First-principles data

r²SCAN+rVV10 predicts that the band of the antisymmetric Si-O stretch of O bonded to two Si (one mode per cell) at the reacting site after the step O-H* + SiHCl3 → O-SiHCl2* + HCl on OH-terminated amorphous SiO2 (4.1 OH nm⁻²) (in-plane cell area of 1.5 nm²) (remark: such values missed their lab check in r2SCAN+rVV10; one small patch, and a learned potential made the glass; the product may have lower forms) has a harmonic frequency of 1146 cm-1 and a harmonic frequency with H replaced by D of 1143 cm-1.

rev-vdW-DF2 predicts that the band of the scissor of SiH2 bonded to two Si (one mode per cell) at the reacting site before the step H* + H* → H2(g) (with one atom from each of two neighbouring top atoms that aren't dimerised (SiH-H and GeH-H); each site atom also has an outer H) on H-covered Si(001)-2×1 (2.4 nm² cell) has a harmonic frequency of 881 cm-1.

r²SCAN+rVV10 gives a gain peak (mostly the scissor of NH2 bonded to Mo) in the infrared difference spectrum (after less before, reacting groups only, field normal to the surface, 20 cm-1 line width) of the step N-MoCl4* + NH3 → N-MoCl3(NH2)* + HCl (earlier: MoCl5 binds at N-H and loses Cl as HCl; one surface proton had also moved) on β-Si3N4(0001) with NH2 and NH coverages of 6.0 and 6.0 nm⁻² (in-plane cell area of 1.5 nm²) (remark: such values missed their lab check in r2SCAN+rVV10; the product may have lower forms) a harmonic frequency of 1515 cm-1.

r²SCAN+rVV10 predicts that the band of the O-H stretch of hydrogen-bonded OH bonded to two Al (one mode per cell) on amorphous Al2O3 with 7.2 OH per nm² (1.1 nm² cell) (remark: such values missed their lab check in r2SCAN+rVV10; one small patch, and a learned potential made the glass) has a harmonic frequency of 3428 cm-1 and a harmonic frequency with H replaced by D of 2499 cm-1.